Simulation summary

With RPBE, we obtain for copper–aluminum divacancy in copper dialuminide (CuAl₂) in I4/mcm, No. 140 (remark: the same calculation in r2SCAN missed its lab check on diffusion in compounds) an E_m along c of 0.46 eV and a Q∥c (formation plus migration), stoichiometric crystal at 300 °C of 2.32 eV. With r2SCAN+rVV10 with HSE06 band edges, we obtain for As on Sb's site in rhombohedral Sb2Te3 in R-3m (in the growth that favours it most, with chemical potentials relative to the elements of 0 eV for As and -0.31 eV for Sb) (remark: an unsure finite-size correction; not checked against measurements) an energy of formation for net charge 0 with the electron chemical potential at the VBM of 0.13 eV and a midgap formation energy of 0.13 eV. With binary-encounter-Bethe (BEB) theory on Hartree-Fock orbitals with an ωB97M-V threshold, we obtain for gaseous Ge(NH2)3 (name: triamidogermanium) (remark: not checked against measurements) a total ionization cross section at an incident electron energy of 8 eV of 0.0987 Å², a total ionization cross section at an incident electron energy of 10 eV of 0.393 Å², a total ionization cross section at an incident electron energy of 12 eV of 0.873 Å², a total ionization cross section at an incident electron energy of 15 eV of 2.04 Å², a total ionization cross section at an incident electron energy of 20 eV of 4.26 Å² and a total ionization cross section at an incident electron energy of 30 eV of 7.60 Å². With RPBE on rescaled PBEsol geometries, we obtain for the (11 1̄ 1)-oriented surface of copper (Cu) in Fm3̄m, No. 225 (stepped surface with (100) terraces, unreconstructed) (remark: not checked against measurements) a vacuum work function of 4.28 eV. With optB88-vdW//rev-vdW-DF2, we obtain for the reaction 3 IrF6(g) + 35/4 SiH4(g) → Ir3Si5(s) + 15/4 SiF4(g) + 16 H2(g) + 3 HF(g) (remark: this method missed its lab check, putting depositions too far uphill) a ΔE_elec of reaction of -42.04 eV, a reaction Gibbs energy at 200 °C with all gaseous species at partial pressures of 1 bar of -47.81 eV, a reaction Gibbs energy at 300 °C with all gaseous species at partial pressures of 1 bar of -48.95 eV and a reaction Gibbs energy at 400 °C with all gaseous species at partial pressures of 1 bar of -50.13 eV. Calculations on the gas-phase dissociation GaHMe⁺ → GaMe⁺ + H with ωB97M-V//ωB97X-D3(BJ) (remark: not checked against measurements) yield an energy of dissociation at 0 K of 2.99 eV. With r2SCAN-D4//ωB97X-D3(BJ), we obtain for the dissociative attachment process e + MgCl(NCO) → Cl + Mg(NCO)⁻ in the gas phase (remark: not checked against measurements) a thermochemical threshold E_th(0 K) of 3.25 eV. With r²SCAN, we obtain for an O atom (bonded to 1 In, 1 Ga and 2 Zn; 2.81 Å from the defect) at interstitial H (charge -1; as H on metal; nearest metals Zn at 1.6 Å, Zn at 1.7 Å, Zn at 2.5 Å, Zn at 2.9 Å and Zn at 3.1 Å) in reduced-density amorphous InGaZnO₄ (ρ = 5.53 g cm⁻³) (remark: such values missed their lab check; a learned potential made the glass; usually not the lowest form at this charge; includes a lasting rearrangement of the glass) a nuclear quadrupole coupling constant C_Q of ¹⁷O of 3.72 MHz and an EFG asymmetry parameter η of 0.67. With r2SCAN on HSE06 geometries, we obtain for a Ga vacancy paired with a P vacancy in gallium monophosphide (GaP) (charge -3, spin 1/2, about Cs symmetry, nucleus: Ga with 3 P at 2.42 to 2.53 Å and 1 Ga at 2.82 Å, 3.46 Å from the atom with the most spin, mean of 2 alike) (remark: the isotropic part lacks core polarization; in a test radical the isotropic part was over 25% off the all-electron value) an isotropic hyperfine parameter a(⁶⁹Ga) of 265 MHz and a Ga-69 dipolar hyperfine constant A_dip (A∥ = A_iso + 2A_dip) of 11.6 MHz. Calculations on a Ga atom (with a share of the trapped electrons; neighbours O at 1.86, 1.93 and 1.95 Å; nearest metal Ga at 2.50 Å; 1.68 Å from the defect) at an O vacancy (charge 0; the missing O was bonded to 2 Ga and 1 Zn; nearest metals Ga at 1.3 Å, Ga at 1.7 Å, Zn at 2.3 Å, Ga at 3.1 Å and Zn at 3.1 Å) in In-Ga-Zn oxide (amorphous, 1:3:6 metal atomic ratio) with r2SCAN ΔSCF (remark: not checked against measurements; a learned potential made the glass) yield a ΔE_B(Ga 2p) with respect to the pristine-film Ga average of -0.33 eV. Calculations on the reaction Hf-O + H2 → Hf-H + H-O of one molecule with one Hf-O bond in vitreous HfSiO₄ (one typical bond, r = 2.06 Å, θ(Hf–O–Hf) = 111°/115° to it, nearest neighbors of attacked Hf: 6 O, of leaving O: 3 Hf) with rev-vdW-DF2 on r2SCAN+rVV10 geometries (remark: the same calculation in r2SCAN+rVV10 missed its lab check on reaction energies; a learned potential made the glass; other bonds change too; the search is unsure in glasses with a metal; the attacked bond doesn't fully break) yield a Δ_rE relative to the infinitely separated molecule and glass, negative if exoergic of 1.28 eV. Calculations on a supported Rh5 cluster on the bare (101̄0) facet of ZnO in the wurtzite (B4) structure (most stable of the structures adsorbed flat) with r2SCAN+rVV10 (remark: the flat form isn't level) yield a r_min(Rh-Rh) within the cluster of 2.35 angstrom, a minimum distance to surface O atoms of 2.09 angstrom, a Σq_Bader over the cluster atoms of 0.30 e, a total Hirshfeld spin moment of the cluster of 3.0 Bohr magnetons and a cluster–support adhesion energy, E_adh (gas-phase cluster fixed in the adsorbed geometry as reference, positive for binding) of 6.93 eV. With r2SCAN+rVV10, we obtain for P42/nmc-phase HfO₂ whose cation sites are 12.5% Eu and whose O sites are 3.12% vacant, the vacancies compensating the dopant (fully relaxed Hf₂₈Eu₄O₆₂ supercell, one special quasi-random structure) (remark: the tetragonal cell is distorted, and is tetragonal only on average) a Q_Bader(Eu), mean of 2.23 e, a Q_Bader(Hf), mean of 2.73 e and a Q_Bader(O), mean of -1.38 e. With HISS, we obtain for an As atom occupying a Si lattice site in β-trisilicon tetranitride in P6₃/m, No. 176 (total spin moment of 1 μB in the 0 charge state and 0 μB in the -1 charge state, with a metastable structure in the 0 charge state) (remark: it has rearranged away from the named sites; one charge is never the lowest (negative U)) a mass-weighted displacement ΔQ between charge states 0 and -1 of 1.06 amu^½ Å and a largest atomic displacement between the 0 and -1 charge states of 0.11 angstrom. Calculations on gaseous GaMe2(SMe) (name: (methanethiolato)dimethylgallium) with r2SCAN-D4//ωB97X-D3(BJ) (remark: not checked against measurements) yield a vertical ionization potential of 8.72 eV, an IP_ad of 8.26 eV, an EA (adiabatic) of 0.23 eV and a first VDE of the corresponding monoanion of 1.13 eV. With r²SCAN, we obtain for an O atom (neighbours Ga at 1.83 Å (which has 4 O), Ga at 1.91 Å (3 O), Zn at 1.95 Å (4 O); 2.62 Å from the defect) at interstitial H (charge -1; as H on metal; nearest metals Ga at 1.6 Å, Zn at 2.4 Å, Ga at 3.0 Å, Ga at 3.2 Å and Zn at 3.3 Å) in a-Ga-Zn-O (cation ratio Ga:Zn = 1:1) (remark: such values missed their lab check; a learned potential made the glass; usually not the lowest form at this charge) a nuclear quadrupole coupling constant C_Q of ¹⁷O of -4.47 MHz and an EFG asymmetry parameter η of 0.86.